Calculations on nickel monoboride (#63) (uniaxial [010] strain of -4.5%, laterally clamped) with r2SCAN (remark: without LO-TO splitting) yield a top zone-centre optical mode of 842 cm⁻¹.